Simulation summary

Compound & Space group & Theory & Result \\
\hline
Na$_3$Mg$_2$H$_7$ & I4/mmm & r²SCAN & mean Bader basin volume (Na) 9.8 Å³; mean Bader basin volume (Mg) 5.6 Å³; mean Bader basin volume (H) 14.5 Å³ \\
NdCoAsO & P4/nmm & r²SCAN & mean Bader basin volume (Nd) 17.4 Å³; mean Bader basin volume (Co) 13.2 Å³; mean Bader basin volume (As) 22.6 Å³; mean Bader basin volume (O) 13.1 Å³ \\
NaAg2TcBr8 & P2/m & r2SCAN+rVV10 & mean Bader basin volume (Na) 9.1 Å³; mean Bader basin volume (Ag) 19.2 Å³; mean Bader basin volume (Tc) 13.8 Å³; mean Bader basin volume (Br) 33.2 Å³ \\
KNiIO$_6$ & P312 & r²SCAN & mean Bader basin volume (K) 20.5 Å³; mean Bader basin volume (Ni) 6.7 Å³; mean Bader basin volume (I) 8.7 Å³; mean Bader basin volume (O) 14.7 Å³ \\
Ti2NbGe & P4/mmm & r²SCAN & mean Bader basin volume (Ti) 11.6 Å³; mean Bader basin volume (Nb) 19.5 Å³; mean Bader basin volume (Ge) 21.7 Å³ \\
Ti$_2$PtSi$_2$ & C2/m & r²SCAN & mean Bader basin volume (Ti) 10.8 Å³; mean Bader basin volume (Pt) 22.2 Å³; mean Bader basin volume (Si) 15.8 Å³ \\
CaSi$_{23}$ & Pm-3n & r²SCAN & mean Bader basin volume (Ca) 13.9 Å³; mean Bader basin volume (Si) 21.7 Å³ \\
K$_2$ZrAs$_2$S$_6$ & P-3 & r2SCAN+rVV10 & mean Bader basin volume (K) 21.0 Å³; mean Bader basin volume (Zr) 12.7 Å³; mean Bader basin volume (As) 19.3 Å³; mean Bader basin volume (S) 30.9 Å³ \\
HfZn$_{12}$ & I4/mmm & r²SCAN & mean Bader basin volume (Hf) 16.7 Å³; mean Bader basin volume (Zn) 14.3 Å³ \\
Ca$_3$Ce$_2$ThAs$_6$ & C2/m & r2SCAN+rVV10 & mean Bader basin volume (Ca) 14.4 Å³; mean Bader basin volume (Ce) 20.4 Å³; mean Bader basin volume (Th) 22.9 Å³; mean Bader basin volume (As) 35.4 Å³ \\
Gd$_7$Pd$_3$ & P6$_3$mc & r²SCAN & mean Bader basin volume (Gd) 25.2 Å³; mean Bader basin volume (Pd) 33.4 Å³ \\
BaAuGa$_3$ & Cmcm & r²SCAN & mean Bader basin volume (Ba) 25.6 Å³; mean Bader basin volume (Au) 27.3 Å³; mean Bader basin volume (Ga) 19.7 Å³ \\
(NH$_3$OH)Cl & P2$_1$/c & r2SCAN+rVV10 & mean Bader basin volume (N) 11.1 Å³; mean Bader basin volume (H) 2.4 Å³; mean Bader basin volume (Cl) 30.3 Å³; mean Bader basin volume (O) 14.6 Å³ \\
K$_2$TlGaF$_6$ & R-3 & r²SCAN & mean Bader basin volume (K) 20.2 Å³; mean Bader basin volume (Tl) 29.3 Å³; mean Bader basin volume (Ga) 6.5 Å³; mean Bader basin volume (F) 15.9 Å³ \\
La4P3F & Cmmm & r2SCAN+rVV10 & mean Bader basin volume (La) 23.5 Å³; mean Bader basin volume (P) 31.1 Å³; mean Bader basin volume (F) 16.6 Å³ \\
Y$_2$ZrGa$_9$ & P4/mmm & r²SCAN & mean Bader basin volume (Y) 15.0 Å³; mean Bader basin volume (Zr) 15.3 Å³; mean Bader basin volume (Ga) 19.5 Å³ \\
AgCuGa$_2$Te$_2$Se$_2$ & C2 & r2SCAN+rVV10 & mean Bader basin volume (Ag) 23.4 Å³; mean Bader basin volume (Cu) 16.3 Å³; mean Bader basin volume (Ga) 16.4 Å³; mean Bader basin volume (Te) 36.4 Å³; mean Bader basin volume (Se) 30.0 Å³ \\
MnPd$_3$Au$_2$ & Cmmm & r²SCAN & mean Bader basin volume (Mn) 11.0 Å³; mean Bader basin volume (Pd) 16.0 Å³; mean Bader basin volume (Au) 17.7 Å³ \\
Y$_2$Ru$_3$Ge & R-3m & r²SCAN & mean Bader basin volume (Y) 14.7 Å³; mean Bader basin volume (Ru) 20.0 Å³; mean Bader basin volume (Ge) 17.4 Å³ \\
LiSrFeF$_6$ & P2$_1$/c & r2SCAN+U & mean Bader basin volume (Li) 2.9 Å³; mean Bader basin volume (Sr) 16.7 Å³; mean Bader basin volume (Fe) 7.3 Å³; mean Bader basin volume (F) 15.1 Å³ \\
V$_3$W$_3$Si$_2$ & R32 & r²SCAN & mean Bader basin volume (V) 9.9 Å³; mean Bader basin volume (W) 16.7 Å³; mean Bader basin volume (Si) 15.1 Å³ \\
Sr$_3$PtSb$_2$ & Pnma & r2SCAN+rVV10 & mean Bader basin volume (Sr) 21.4 Å³; mean Bader basin volume (Pt) 31.1 Å³; mean Bader basin volume (Sb) 46.4 Å³ \\
CdSO4·H2O & P21/c & r²SCAN & mean Bader basin volume (Cd) 14.4 Å³; mean Bader basin volume (H) 1.5 Å³; mean Bader basin volume (S) 3.5 Å³; mean Bader basin volume (O) 15.4 Å³ \\
Zr$_5$Ge$_2$ & C2/c & r²SCAN & mean Bader basin volume (Zr) 19.5 Å³; mean Bader basin volume (Ge) 25.1 Å³ \\